First-principles data

Task: estimate the HSEsol result for In3SbAs2 (Cmc21, No. 36) (remark: doubtful: it includes the strain energy of another functional's geometry).
Answer: energy of mixing from InSb and InAs in the P63mc structure 8.498 meV/atom